Computed values

crystal & space group & case & theory & adsorption energy of intact H$_2$ (r²SCAN) [eV] \\
\hline
NaVO$_2$ & No. 166 & (10$\bar{1}$4)-oriented surface & DFT-r2SCAN & -0.08 \\
SrGaAs & Pnma & (210) surface & DFT-r2SCAN & -0.09 \\
rocksalt ThS & - & (1 0 0)-oriented surface & DFT-r2SCAN & -0.19 \\
Ca$_2$Ir$_2$Si & No. 15 & (1 1 $\bar{1}$)-oriented surface & DFT-r2SCAN & -0.07 \\